First-principles data

[HISS] BaBi₂O₄ in R3̄m, 2D slab, 2L: theoretical band gap = 3.56 eV
[HSE06 hybrid DFT] In₃GaAl₂N₆ in C2: shortest distance between two atoms = 1.883 Å
[HSE06 hybrid DFT] AcLaS4, (010) film, about 8 Å thick (on the ordered crystal's own axes), with Sc for the outermost Ac: ionization potential = 5.27 eV
[DFT-LDA] In₃Ga₂AsSb₄ in Imm2, (100) slab, 8.9 Å thick layer: theoretical smallest direct gap = 0.439 eV
[DFT-LDA] BaCaMnTe₃ in Cmcm (remark: not the ground state): largest spin moment on one atom = 4.323 μB
[SevenNet-0 (machine-learned potential)] Fe₂Mo in P6₃/mmc, (101̄0) slab, 12.0 Å thick layer: surface energy = 2.31 J/m²
[r²SCAN+rVV10] WCr in Imma, (001) surface, 4.3 Å film: surface energy = 3.59 J/m²
[HSE06 hybrid DFT] Pt₈Ni in I4/mmm, (100) slab, 12.3 Å thick layer: theoretical band gap = 0.00 eV
[DFT (PBEsol)] PdSe₂ in Pa3̄: lattice constant a = 6.152 Å, density = 7.542 g/cm³, mean distance to the nearest neighbour = 2.488 Å, shortest distance between two atoms = 2.447 Å [experiment: PdSe2 (distorted pyrite-type orthorhombic, Pbca): density = 6.77 g/cm³]
[DFT (PBEsol)] AuBiOS in Cmme, nitrogen dopant on an oxygen site (N_O), 25% N substitution: density of states within about 0.4 eV of the Fermi level = 0.248 states/eV per atom
[r2SCAN meta-GGA] Ag₂SnAsSe₄ in P1, neutral vacant selenium site (Va_Se) (next to 3 Ag, 2 As and 1 Sn), cell size N_atoms = 32: density of states within about 0.4 eV of the Fermi level = 0.271 states/eV per atom
[PBEsol+D3] 4H-SnS₂ in P6₃mc, copper dopant on a tin site (Cu_Sn), substitution level 1/8 (remark: doubtful: the moment doesn't fit the electron count, so bands are partly filled on this k-mesh): net spin moment of the cell = 0.811 μB, largest spin moment on one atom = 0.173 μB
[DFT (PBEsol)] CoNiGeSi in Pmm2, (110) surface, 8.9 Å film (remark: doubtful: the cells may differ in a second way, such as a distortion that only some of them made, so their differences needn't come from the stated change): largest spin moment on one atom = 0.000 μB
[r2SCAN meta-GGA] Y₄Sc₃InN₈ in R3m, neutral vacant yttrium site (Va_Y) (site 4 of 4), cell size N_atoms = 48: mean outward shift of the defect site's first shell of neighbours = 0.177 Å, largest shift of a host atom = 0.182 Å
[HSEsol] MgLa₂ in P4/mmm, (110) slab, 5.3 Å thick layer (remark: doubtful: it includes the strain energy of another functional's geometry): surface energy = 0.83 J/m²
[DFT-LDA] NbO, (110) film, about 10 Å thick: work function = 3.43 eV